Calculated properties

compound	space group	theory	total magnetic moment per atom [μB/atom]
RhCo	R-3m	PBEsol	1.14